Mn3FeBeB3 (Pm); r²SCAN; net spin moment 1.04 μ_B/atom
ZrVW (Cmcm); GGA-PBE; net spin moment 0.00 μ_B/atom